DFT results

## Lu2WO6 (space group P2/c), neutral vacant W site (Va_W), W-rich regime
r2SCAN results
formation enthalpy: 14.20 eV

## KNbS4 (space group C2/c), neutral vacant S site (Va_S), at (0.1, 0.26, 0.65), Wyckoff 8f, μ_S at the S-rich limit
r2SCAN+rVV10 results
formation enthalpy: 0.10 eV

## YRhB4 (space group Pbam), neutral vacant Rh site (Va_Rh), Rh-rich regime
r2SCAN results
formation enthalpy: 2.27 eV

## AlB2-type MnB2, neutral vacant Mn site (Va_Mn), Mn-rich regime
r2SCAN results
formation enthalpy: 1.54 eV

## Ti3GaC2 (space group P6_3/mmc), neutral vacant Ga site (Va_Ga), Ga-rich regime
r2SCAN results
formation enthalpy: 2.70 eV

## ScSiSe3 (space group R-3), neutral Se vacancy, Se-rich
r2SCAN+rVV10 results
formation enthalpy: 3.12 eV

## LaFeN3 (space group P-1), neutral La vacancy, La-rich
r2SCAN results
formation enthalpy: 5.40 eV

## La3Mn4Sn4 (space group Immm), neutral vacant Sn site (Va_Sn), Wyckoff site 4h, x = 0, y = 0.2, z = 0.5, tin-rich growth
r2SCAN results
formation enthalpy: 2.92 eV